DFT results

Q: What does PBE+D3(BJ) give for Cu₂IP (P6̄m2) (at 6 GPa)?
A: The volume change is -9.822 %.

Task: estimate the GGA-PBE result for ordered Na₀.₅Li₀.₅NbO₃ (R3) (at 6 GPa).
Answer: volume change -5.330 %

Task: estimate the GGA-PBEsol result for InO₃Sc (R3c) (at 3 GPa).
Answer: volume change -1.660 %

Task: estimate the GGA-PBEsol result for Cu₃NaO₂ (R3̄m) (at 10 GPa).
Answer: volume change -9.681 %

Q: What does GGA-PBEsol give for ordered Cs₀.₅Rb₀.₅PbI₃ (P4/mmm) (at 6 GPa)?
A: The volume change is -19.10 %.

Q: What does GGA-PBEsol give for ordered CuGa₁.₅Al₁.₅ (P4̄m2) (at 20 GPa)?
A: The volume change is -13.71 %.

Q: What does GGA-PBEsol give for Pb2ZrTiO6 (P4/mmm) (at 3 GPa)?
A: The volume change is -1.630 %.

Task: estimate the GGA-PBEsol result for WC-type niobium mononitride (P6̄m2) (at 3 GPa).
Answer: volume change -0.867 %